{"compound": "cubic Hf4H7O", "space_group": "P-43m, No. 215", "method": "DFT-PBEsol", "density of electronic states g(E) within roughly 0.4 eV on either side of the Fermi level [states/eV per atom]": 0.288}
{"compound": "ZrSnS2TeSe", "space_group": "P3m1", "system": "2 + 2 superlattice", "method": "PBE+D3(BJ)", "density of electronic states g(E) within roughly 0.4 eV on either side of the Fermi level [states/eV per atom]": 0.217}
{"compound": "orthorhombic Ti2CoRuPt2Cu2", "space_group": "Pmmm, No. 47", "system": "2/2 superlattice", "method": "DFT-PBEsol", "remark": "doubtful", "density of electronic states g(E) within roughly 0.4 eV on either side of the Fermi level [states/eV per atom]": 0.484}
{"compound": "HfWN2", "space_group": "P-6m2", "method": "revTPSS", "density of electronic states g(E) within roughly 0.4 eV on either side of the Fermi level [states/eV per atom]": 0.191}
{"compound": "tetragonal ordered Zr0.5Ti0.5N", "space_group": "P4/nmm, No. 129", "system": "2/2 superlattice", "method": "vdW-DF-cx", "density of electronic states g(E) within roughly 0.4 eV on either side of the Fermi level [states/eV per atom]": 0.393}
{"compound": "hexagonal BaAsP", "space_group": "P6/mmm, No. 191", "system": "1/1 superlattice", "method": "SCAN", "density of electronic states g(E) within roughly 0.4 eV on either side of the Fermi level [states/eV per atom]": 0.412}
{"compound": "PdPtTe2Se2", "space_group": "P3m1", "system": "1 + 1 superlattice", "method": "LDA (VWN)", "density of electronic states g(E) within roughly 0.4 eV on either side of the Fermi level [states/eV per atom]": 0.385}
{"compound": "tetragonal CrFe", "space_group": "P4/mmm, No. 123", "system": "3/3 superlattice", "method": "DFT-PBEsol", "density of electronic states g(E) within roughly 0.4 eV on either side of the Fermi level [states/eV per atom]": 0.917, "degree of spin polarisation around EF [%]": 6.27, "max. atomic spin moment ms [μB]": 2.411, "polarization-averaged intraband plasma energy [eV]": 4.193, "bare in-plane plasma frequency ωp,ab [eV]": 4.365, "Drude plasma energy ħω_p along the c axis [eV]": 3.826}
{"compound": "Ni2SnBi", "space_group": "P-3m1", "system": "2 + 2 superlattice", "method": "optB88-vdW", "density of electronic states g(E) within roughly 0.4 eV on either side of the Fermi level [states/eV per atom]": 0.555}
{"compound": "orthorhombic Co2Pt2CuNi", "space_group": "Pmn2_1, No. 31", "system": "2/2 superlattice", "method": "DFT-PBEsol", "remark": "doubtful: the average over energy may be far from the value at the Fermi level itself, and can even change the other way", "density of electronic states g(E) within roughly 0.4 eV on either side of the Fermi level [states/eV per atom]": 1.065}
{"compound": "hexagonal TaNbCN", "space_group": "P-6m2, No. 187", "system": "2/2 superlattice", "method": "DFT (LDA)", "density of electronic states g(E) within roughly 0.4 eV on either side of the Fermi level [states/eV per atom]": 0.476}
{"compound": "monoclinic ZrSnSe2S2", "space_group": "Pm, No. 6", "system": "3/3 superlattice", "method": "DFT-PBEsol", "density of electronic states g(E) within roughly 0.4 eV on either side of the Fermi level [states/eV per atom]": 0.211}
{"compound": "tetragonal CoPtSi2", "space_group": "P4mm, No. 99", "method": "WC", "remark": "doubtful", "density of electronic states g(E) within roughly 0.4 eV on either side of the Fermi level [states/eV per atom]": 0.480}
{"compound": "NiB", "space_group": "Pnma", "method": "DFT-r2SCAN", "density of electronic states g(E) within roughly 0.4 eV on either side of the Fermi level [states/eV per atom]": 0.377}
{"compound": "LaYNi2C4", "space_group": "Pmm2", "system": "2 + 2 superlattice", "method": "r²SCAN+rVV10", "density of electronic states g(E) within roughly 0.4 eV on either side of the Fermi level [states/eV per atom]": 0.349}
{"compound": "TiTaNbC3", "space_group": "P3m1", "method": "DFT-PBE", "density of electronic states g(E) within roughly 0.4 eV on either side of the Fermi level [states/eV per atom]": 0.313}